Crystal  Space group  System  Functional  Remark  Result
CdHg2Zn2S5  R3m  (11-20) surface, 4.0 Å film  PBEsol  -  surface energy 0.3 J/m2
tetragonal AuAsO4  I-4  -  r2SCAN  -  computed widest gap near the Fermi level 2.407 eV; computed gap between filled and empty levels 2.407 eV
Ti2GaGe3 (titanium gallium germanide)  -  film with its surfaces parallel to the (010) planes, ca. 11 Å thick, in the ordered crystal's own setting, outermost Ti sites occupied by Hf  HSE06  -  work function 4.6 eV
orthorhombic intermetallic CrIr5  Cmmm  -  HISS  -  density of states within about 0.4 eV of the Fermi level 0.516 states/eV per atom; spin polarisation near the Fermi level 30.64 %; largest spin moment on one atom 3.085 μB
monoclinic Ti8C3N2  C2/m  substitutional niobium on the titanium site (next to 3 C and 1 N), 1 out of 16  r²SCAN+rVV10+SOC  doubtful: it includes the strain energy of another functional's geometry  substitution energy 0.5 eV
(110) tetragonal intermetallic MgZr2Rh surface  P4mm  6.8 Å thick layer  WC  -  density of states within about 0.2 eV of the Fermi level 0.943 states/eV per atom
(010) orthorhombic intermetallic Ag5Cu4 surface  Fmmm  4.0 Å thick layer  r2SCAN  -  density of states within about 0.2 eV of the Fermi level 0.333 states/eV per atom
trigonal TaSiGe  P3_112  -  PET-OMat-S (machine-learned potential)  -  energy of formation -0.3 eV/atom
(100) tetragonal intermetallic V5Ru2Fe surface  I4/mmm  10.3 Å thick layer  PBEsol  -  density of states within about 0.2 eV of the Fermi level 0.993 states/eV per atom
Ti3Mo2Pt  P4/mmm  (110) surface, 6.7 Å film  BEEF-vdW  -  work function 4.6 eV
tetragonal intermetallic FePtPdCu  I-4m2  substitutional silver on the palladium site, 1 out of 8  r2SCAN  -  density of states within about 0.4 eV of the Fermi level 0.417 states/eV per atom; spin polarisation near the Fermi level -42.35 %; net spin moment of the cell 31.56 μB; largest spin moment on one atom 3.462 μB
(100) monoclinic Ag2InGaSe2Te2 surface  C2  9.3 Å thick layer  HSE06  doubtful: the cells may differ in a second way, such as a distortion that only some of them made, so their differences needn't come from the stated change  surface energy 0.4 J/m2
trigonal Rb2LiRhBr6 (rubidium lithium rhodium bromide)  P-3m1  -  PBEsol  -  volume 29 Å³/atom
trigonal In6TeS3Se2  P3m1  substitutional phosphorus on the sulfur site (site 2 of 3), 1 out of 9  vdW-DF2  doubtful: it includes the strain energy of another functional's geometry  substitution energy 1.6 eV
D019 Ti3Sn  P6_3/mmc  substitutional gallium on the tin site, 1 out of 6  PBEsol  -  density of states within about 0.4 eV of the Fermi level 1.160 states/eV per atom
monoclinic Cu2HgGeSe2Te2  C2  substitutional iodine on the tellurium site, 1 out of 8  r2SCAN  -  density of states within about 0.4 eV of the Fermi level 0.141 states/eV per atom